Calculated properties

| Compound | Symmetry | expt. | Theory | Lattice constant a [Å] | Cell parameter along the c axis [Å] |
|---|---|---|---|---|---|
| α-MoSi2 | I4/mmm | a = 3.206, c = 7.845 Å (C11b) | revPBE+D3 | 3.153 | 7.748 |